DFT results

Compound & System & Theory & Remark & Result \\
\hline
bare Al(111) & band of the rock of CH3 bonded to N (the 3rd highest in wavenumber of 3 such; one mode per cell) at the reacting site before the step SiMe3* → SiMe2* + Me* (earlier: SiMe3(NMe2) dissociates at its bond to NMe2), 1.1 nm² cell & PBEsol & such values missed their lab check in r2SCAN+rVV10 & harmonic wavenumber 1048 cm-1 \\
[RuBr2(H2O)4]⁺ dissolved in water & spin-1/2 octahedral complex & B3LYP-D4/C-PCM with no outer waters & - & shortest ruthenium–bromine bond length 2.461 Å; longest bonded Ru–Br distance 2.466 Å; minimum Ru–O(H2O) bond distance 2.105 Å; longest Ru–OH2 bond length 2.116 Å \\